Computed values

Task: estimate the r2SCAN+rVV10 result for the reaction As(CH3)3(g) → As(CH3)2* + CH3* (dissociative adsorption; As(CH3)2 goes to the P atom and CH3 to the In atom) at the two atoms of one dimer (bare In and bare P) on adsorbate-free InP(001)-2×4 with mixed dimers (in-plane supercell area of 2.77 nm²).
Answer: final length of the As-P bond formed in the reaction 2.30 Å and final length of the C-In bond formed in the reaction 2.18 Å